formula  space group  case  functional  a-axis length [Å]  cell length b [Å]  lattice constant c [Å]  density [g cm⁻³]  mean nearest-neighbor separation [Å]  minimum first-shell distance around Hf [Å]
Ba3HfTi2O9  Amm2, orthorhombic  -0.75% (010) biaxial strain  DFT (r2SCAN)  11.96  5.823  5.787  6.843  2.104  2.046